Calculated properties

Formula, Symmetry, Functional, Result
tetragonal tribarium silicate (Ba3SiO5), I4/mcm, G0W0 from r²SCAN, "calculated minimum direct gap minus fundamental gap from G0W0, excluding exciton binding 0.03 eV"
tetragonal FeTi4Sb2, I4/mcm, r2SCAN, mean atomic volume 19 A^3/atom